Crystal	Case	Method	Remark	Result
bixbyite (Ia-3) In2O3 with a hydroxylated (111) face carrying bridging OH at an areal density of 3.4 nm⁻²	C atom (in C3H9Si; bonded to 3 H and Si; one of 3 alike) of reacted SiMe3Cl (split into C3H9Si (on O) and Cl (on In)), 0.56 nm⁻² coverage	HSE06 ΔSCF on r2SCAN+rVV10 geometries	its lab check passed, but had no case like this; other products may be lower	C 1s binding energy (referenced to the vacuum level of the adsorbate-free surface, calibrated to one measured line) 287.89 eV
clean Cu2O(111)	C atom (in C2H5Zn; bonded to 3 H and C, and to Cu of the surface) of reacted ZnEt2 (split into C2H5Zn (on Cu and O) and C2H5O (with O from the slab, with no bond to the surface)), 0.81 nm⁻² coverage	PBEsol ΔSCF on r2SCAN+rVV10 geometries	its lab check passed, but had no case like this; another termination may be more stable; the surface is metastable, as it has a lower form; includes a rearrangement of the slab; other products may be lower	C 1s binding energy (referenced to the vacuum level of the adsorbate-free surface, calibrated to one measured line) 290.21 eV
clean C54 TiSi2(001) surface	C atom (bonded to 3 H, and to Si of the surface) of intact adsorbed CH3, 0.64 nm⁻² coverage	PBEsol ΔSCF on r2SCAN+rVV10 geometries	its lab check passed, but had no case like this; the thin slab distorts; the surface is metastable, as it has a lower form	C 1s binding energy (referenced to the Fermi level, calibrated to one measured line) 284.34 eV
bare GaN(10-10)	C atom (in C5HF6O2; bonded to O and 2 C, and to N of the surface) of reacted hexafluoroacetylacetone (enol) (split into C5HF6O2 (on Ga and N) and H (on N)), coverage 1.01 per nm²	r2SCAN ΔSCF on r2SCAN+rVV10 geometries	its lab check passed, but had no case like this; other products may be lower	C 1s binding energy (referenced to the vacuum level of the adsorbate-free surface, calibrated to one measured line) 292.60 eV
dried amorphous SiO2 surface with strained, exposed Si and a free OH density of 1.4 nm⁻²	C atom (bonded to H and 2 C, and to Si of the surface) of intact adsorbed MgCp2, 0.69 nm⁻² coverage	r2SCAN ΔSCF on r2SCAN+rVV10 geometries	its lab check passed, but had no case like this; one small patch, and a learned potential made the glass; the surface is metastable, as it has a lower form; partly dissociated, with a bond stretched by over 18%; at best metastable, as a reacted form is lower	C 1s binding energy (referenced to the vacuum level of the adsorbate-free surface, calibrated to one measured line) 290.70 eV
bare monoclinic ZrO2(-111)	C atom (in C12H10Co2O6; bonded to O, C and 2 Co) of reacted dicobalt hexacarbonyl tert-butylacetylene (rearranged), coverage 0.75 per nm²	PBEsol ΔSCF on r2SCAN+rVV10 geometries	its lab check passed, but had no case like this; other products may be lower; less sure, as electrons probably drifted into a level that the hole pulls down	C 1s binding energy (referenced to the vacuum level of the adsorbate-free surface, calibrated to one measured line) 291.79 eV
NH-terminated TiN(111) (1 ML of NH on the sites of the next N layer)	C atom (in C4H10AlO; bonded to H, O and 2 C) of the adsorbed product of the step N-H* + AlMe2(OiPr) → N-AlMe(OiPr)* + CH4, 1.08 nm⁻² coverage	PBEsol ΔSCF on r2SCAN+rVV10 geometries	its lab check passed, but had no case like this; an idealized termination; the product may have lower forms; the hole is probably overscreened in this small cell	C 1s binding energy (referenced to the Fermi level, calibrated to one measured line) 287.39 eV
hydroxylated (001) surface of anatase TiO2 with 4.7 terminal OH groups per nm²	C atom (in C2H6Al; bonded to 3 H and Al; C-Al 1.97 Å) of the adsorbed product of the step O-H* + AlMe3 → O-AlMe2* + CH4, 0.78 nm⁻² coverage	PBEsol ΔSCF on r2SCAN+rVV10 geometries	its lab check passed, but had no case like this; the real surface's full reconstruction is left out; the product may have lower forms	C 1s binding energy (referenced to the vacuum level of the adsorbate-free surface, calibrated to one measured line) 288.45 eV